DFT results

* ScAsO3 (space group R3c): r2SCAN meta-GGA enthalpy of formation -2.31 eV per atom
* Y3RhGa3 (space group C2/m): r2SCAN meta-GGA enthalpy of formation -0.82 eV per atom
* W31Sn (space group Fm-3m): r2SCAN meta-GGA enthalpy of formation 0.05 eV per atom
* YInTe2 (space group R-3m): r2SCAN meta-GGA enthalpy of formation -1.16 eV per atom
* SrAl2Te4 (space group P4/nbm): r2SCAN meta-GGA enthalpy of formation -1.01 eV per atom
* VBe8Sn7As16 (space group I-4): r2SCAN meta-GGA enthalpy of formation -0.22 eV per atom
* PdSnSe3 (space group C2/m): r2SCAN+rVV10 enthalpy of formation -0.37 eV per atom
* LaFeIrSi2 (space group I-4m2): r2SCAN meta-GGA enthalpy of formation -0.80 eV per atom
* Zn8Si8Sb3As12P (space group C2): r2SCANh enthalpy of formation -0.24 eV per atom
* La16MnO16Se3S8 (space group Fmm2): r2SCAN meta-GGA enthalpy of formation -3.11 eV per atom
* TlInS2-III: r2SCAN meta-GGA enthalpy of formation -0.70 eV per atom
* Ni5Cu7 (space group Cmmm): r2SCAN meta-GGA enthalpy of formation 0.04 eV per atom
* Rb8Li8Mg7NiO16 (space group Cm): r2SCAN meta-GGA enthalpy of formation -2.01 eV per atom
* NaCo2In9 (space group P6/mmm): r2SCAN+rVV10 enthalpy of formation -0.06 eV per atom
* ZnSn2O5 (space group Cmcm): r2SCAN meta-GGA enthalpy of formation -1.73 eV per atom
* Y(SeO3)F (space group P21/c): HSE06 hybrid DFT enthalpy of formation -2.46 eV per atom
* Y3Sb2S (space group P-3m1): r2SCAN meta-GGA enthalpy of formation -1.65 eV per atom
* GdMn2O5 (space group Pbam): r2SCAN meta-GGA enthalpy of formation -2.70 eV per atom
* BiSbSeBr (space group R-3m): r2SCAN+rVV10 enthalpy of formation -0.45 eV per atom
* CoAl6Ge2 (space group P-62m): r2SCAN meta-GGA enthalpy of formation -0.11 eV per atom
* Nd4Mg3Co2 (space group P2/m): DFT-LDA enthalpy of formation -0.11 eV per atom
* eta-Hf3N2 (space group R-3m): r2SCAN meta-GGA enthalpy of formation -1.64 eV per atom
* ScCu2Zn9 (space group I4_1/amd): r2SCAN meta-GGA enthalpy of formation -0.20 eV per atom
* ZnTiN2 (space group P3m1): r2SCAN meta-GGA enthalpy of formation -1.02 eV per atom
* ZrAl2Ge (space group I-4m2): r2SCAN meta-GGA enthalpy of formation -0.45 eV per atom
* ZnInON (space group P3m1): r2SCAN+rVV10 enthalpy of formation -0.85 eV per atom
* pyrite-type CdS2: r2SCAN meta-GGA enthalpy of formation -0.49 eV per atom
* Ag4SnSe5 (space group I4/m): r2SCAN+rVV10 enthalpy of formation -0.20 eV per atom
* Hf2Nb2C3 (space group C2/m): r2SCAN meta-GGA enthalpy of formation -0.85 eV per atom
* Ca5LaGeSbN2 (space group Pmmm): r2SCAN meta-GGA enthalpy of formation -1.18 eV per atom
* Sc5TaC4 (space group C2/m): r2SCAN+rVV10 enthalpy of formation -0.70 eV per atom
* Ti4Cd2O (space group C2/m): r2SCAN meta-GGA enthalpy of formation -0.80 eV per atom